{"formula": "orthorhombic ScGe", "sg": "Cmcm, No. 63", "xc": "DFT-r2SCAN", "remark": "metallic, and in good metals electrons carry most of the heat", "bulk-to-shear modulus ratio": 1.50, "vl [km/s]": 5.93, "vt [km/s]": 3.52, "average acoustic velocity [km/s]": 3.90, "Debye temperature [K]": 434, "minimal lattice thermal conductivity (k_min) [W/m-K]": 1.0}
{"formula": "orthorhombic CrVO4", "sg": "Cmcm", "xc": "r²SCAN+U", "bulk-to-shear modulus ratio": 1.72, "vl [km/s]": 6.93, "vt [km/s]": 3.97, "average acoustic velocity [km/s]": 4.41, "Debye temperature [K]": 581, "minimal lattice thermal conductivity (k_min) [W/m-K]": 1.6}
{"formula": "monoclinic CuInMo2O8", "sg": "C2/c, No. 15", "xc": "DFT-r2SCAN", "bulk-to-shear modulus ratio": 2.79, "vl [km/s]": 5.72, "vt [km/s]": 2.82, "average acoustic velocity [km/s]": 3.16, "Debye temperature [K]": 418, "minimal lattice thermal conductivity (k_min) [W/m-K]": 1.2}
{"formula": "trigonal WMo3Te2Se2S4", "sg": "P3m1, No. 156", "xc": "r²SCAN+rVV10", "remark": "metallic, and in good metals electrons carry most of the heat", "bulk-to-shear modulus ratio": 1.49, "vl [km/s]": 3.82, "vt [km/s]": 2.28, "average acoustic velocity [km/s]": 2.52, "Debye temperature [K]": 275, "minimal lattice thermal conductivity (k_min) [W/m-K]": 0.62}
{"formula": "monoclinic Fe3Al2B2", "sg": "P2/m, No. 10", "xc": "DFT-r2SCAN", "remark": "metallic, and in good metals electrons carry most of the heat", "bulk-to-shear modulus ratio": 1.38, "vl [km/s]": 7.70, "vt [km/s]": 4.68, "average acoustic velocity [km/s]": 5.17, "Debye temperature [K]": 717, "minimal lattice thermal conductivity (k_min) [W/m-K]": 2.1}
{"formula": "tetragonal LaPdAl2Ge", "sg": "I4mm, No. 107", "xc": "DFT-r2SCAN", "remark": "metallic, and in good metals electrons carry most of the heat", "bulk-to-shear modulus ratio": 1.77, "vl [km/s]": 5.19, "vt [km/s]": 2.95, "average acoustic velocity [km/s]": 3.28, "Debye temperature [K]": 359, "minimal lattice thermal conductivity (k_min) [W/m-K]": 0.84}
{"formula": "orthorhombic La5Sc", "sg": "Cmmm, No. 65", "xc": "DFT-r2SCAN", "remark": "metallic, and in good metals electrons carry most of the heat", "bulk-to-shear modulus ratio": 1.32, "vl [km/s]": 2.87, "vt [km/s]": 1.76, "average acoustic velocity [km/s]": 1.95, "Debye temperature [K]": 176, "minimal lattice thermal conductivity (k_min) [W/m-K]": 0.33}
{"formula": "monoclinic SrVO2(PO4)", "sg": "P21/c, No. 14", "xc": "DFT-r2SCAN", "bulk-to-shear modulus ratio": 2.18, "vl [km/s]": 5.92, "vt [km/s]": 3.16, "average acoustic velocity [km/s]": 3.53, "Debye temperature [K]": 450, "minimal lattice thermal conductivity (k_min) [W/m-K]": 1.3}